Calculated properties

HSE06 gives PbNiIn2O6 in R3 a calculated band-gap energy of 1.67 eV.
r2SCAN+U+rVV10 gives Cl₈Fe₂Rb₃ in C2/m a calculated band-gap energy of 0.00 eV.
HSE06 gives Ba₄Nb₂O₉ in P-3m1 a calculated band-gap energy of 4.49 eV.
HSE06 predicts that LuNi₇O₁₂ in Im-3 has a calculated band-gap energy of 0.00 eV.
HSE06 predicts that Ba3In2TeO9 in P-3m1 has a calculated band-gap energy of 1.80 eV.
HSE06 gives sodium rhodizonate (C₃NaO₃) a calculated band-gap energy of 1.42 eV.
HSE06 gives AuBiO₂ in C2/m a calculated band-gap energy of 1.96 eV.
r2SCAN gives Au₂Ce₃Ru₂Si₄ in Immm a calculated band-gap energy of 0.00 eV.
r2SCAN predicts that Al₇Cu₅La in Imm2 has a calculated band-gap energy of 0.00 eV.
GW (G₀W₀@r2SCAN) gives MgAl2(AsO4)2(OH)2·8H2O in P-1 a calculated band-gap energy of 7.96 eV.
HSE06 predicts that columbite CuNb₂O₆ has a calculated band-gap energy of 3.79 eV. Measurements on CuNb2O6 (phase not stated) find a band gap of 1.9 eV.
HSE06 predicts that CmHI2 in R3m has a calculated band-gap energy of 3.73 eV.